Compound	Space group	System	Method	Ionization potential (IP) [eV]
NaAuC2	P4/mmm	(110) surface, 13.1 Å film	DFT-PBEsol	5.44
AgGaO2	Pna21	(010) surface, 10.6 Å film	hybrid DFT (HSE06)	6.83
magnesium carbodiimide (010)	Pnma, no. 62	4.9 Å film	DFT (LDA)	5.38
rocksalt sodium hydride (001)	-	11.9 Å film	DFT (LDA)	4.29
NaSnF<sub>2</sub>Br (010)	P2<sub>1</sub>/m, no. 11	4.0 Å film	DFT-PBEsol	6.00
Cs<sub>3</sub>Rb<sub>2</sub>I<sub>5</sub>	-	thin film exposing the (100) face, about 8 Å thick ({211} on the underlying cubic axes)	sX-LDA	5.27
Pb<sub>2</sub>AuI<sub>7</sub> (100)	P-1, no. 2	8.6 Å film	DFT (r2SCAN)	6.22
Na<sub>5</sub>H<sub>4</sub>F (100)	C2/m, no. 12	9.7 Å film	hybrid DFT (HSE06)	4.47
Cs<sub>2</sub>CuAuCl<sub>6</sub> (100)	I4/mmm, no. 139	7.1 Å film	hybrid DFT (HSE06)	6.68
K2HgGeSe4	I-42m	(100) surface, 7.9 Å film	HISS	6.44
MgIn<sub>2</sub>Po<sub>4</sub> (101)	I-42m, no. 121	17.1 Å film	HISS	5.55
CdZn<sub>4</sub>Se<sub>4</sub>Te (100)	I-4m2, no. 119	8.2 Å film	hybrid DFT (HSE06)	5.98
AuAlS<sub>2</sub> (010)	P2/c, no. 13	7.1 Å film	r2SCAN+rVV10	5.47
MgLu<sub>2</sub>TiO<sub>6</sub> (11-20)	R-3, no. 148	5.4 Å film	HISS	7.79
AgHgSI (010)	P2<sub>1</sub>2<sub>1</sub>2<sub>1</sub>, no. 19	7.6 Å film	DFT (r2SCAN)	6.06
CaAg<sub>2</sub>S<sub>2</sub> (11-20)	P-3m1, no. 164	10.3 Å film	TM	4.77